First-principles data

alpha-titanium, +1.5% (0001) biaxial strain by MEAM (force field) => energy relative to the unstrained cell 4.463 meV/atom, mean in-plane stress, positive in tension 2.624 GPa
α-quartz silica (space group P3_221), +1.5% axial strain in the [1-100] direction by non-SCC DFTB (tight binding) => energy relative to the unstrained cell 0.537 meV/atom, uniaxial stress, positive in tension 0.947 GPa
orthorhombic lanthanum gallate (LaGaO3) (space group Imma), -1.5% axial strain in the [001] direction by MACE-MPA-0+D3(BJ) (machine-learned potential) => energy relative to the unstrained cell 2.192 meV/atom, uniaxial stress, positive in tension -3.922 GPa
InAlPAs (space group R3m), +3% biaxial strain in the (0001) plane, other dimensions held by PBEsol+D3(BJ) => energy relative to the unstrained cell 21.35 meV/atom, mean in-plane stress, positive in tension 4.605 GPa
hexagonal WSeTe (space group P6_3mc), +1.5% biaxial strain parallel to (0001), zero out-of-plane strain by PET-OMat-S+D3(BJ) (machine-learned potential) => energy relative to the unstrained cell 5.978 meV/atom, mean in-plane stress, positive in tension 2.792 GPa
rhombohedral In2Ga2AlP5 (space group R3m), -3.6% (0001) biaxial strain by GFN1-xTB (tight binding) => energy relative to the unstrained cell 27.52 meV/atom, mean in-plane stress, positive in tension -5.449 GPa
R-Nb2O5 (space group C2/m), -1% biaxial strain in the (001) plane by SevenNet-0 (machine-learned potential) => energy relative to the unstrained cell 3.078 meV/atom, mean in-plane stress, positive in tension -3.337 GPa
trigonal Tl4Ga4S3Se5 (space group P3m1), -1% (0001) biaxial strain by PBE+D3(BJ) => energy relative to the unstrained cell 1.533 meV/atom, mean in-plane stress, positive in tension -0.884 GPa
monoclinic SnGe2Si3N8 (space group Pm), -1% axial strain in the [001] direction by GGA-PBE => energy relative to the unstrained cell 0.829 meV/atom, uniaxial stress, positive in tension -2.188 GPa
trigonal WMo3N4 (space group P-3m1), +3% (0001) biaxial strain by PET-OMat-S (machine-learned potential) => energy relative to the unstrained cell 37.03 meV/atom, mean in-plane stress, positive in tension 18.28 GPa
LiCuIn2Se4 (space group I-4), -3.6% biaxial strain in the (001) plane by DFT-LDA => energy relative to the unstrained cell 11.04 meV/atom, mean in-plane stress, positive in tension -2.096 GPa
rhombohedral Sb (space group R-3m), -1% biaxial strain in the (0001) plane by GGA-PBE => energy relative to the unstrained cell 1.753 meV/atom, mean in-plane stress, positive in tension -0.847 GPa
tetragonal Ta3Mo3N4 (space group P4mm), under +6.75% shear between [001] and [110] by MACE-MPA-0 (machine-learned potential) => energy relative to the unstrained cell 10.69 meV/atom, shear stress 4.438 GPa
trigonal Rb4TiPtBr12 (space group P-3m1), +1.6% (0001) biaxial strain by GGA-PBEsol => energy relative to the unstrained cell 1.589 meV/atom, mean in-plane stress, positive in tension 0.530 GPa
Ni2AsBr (space group P-4m2), +3.6% uniaxial strain along [100] by AM05+U => energy relative to the unstrained cell 5.597 meV/atom, uniaxial stress, positive in tension 2.910 GPa
α-copper indium diselenide, +1% (001) biaxial strain by GGA-PBEsol => energy relative to the unstrained cell 0.844 meV/atom, mean in-plane stress, positive in tension 0.601 GPa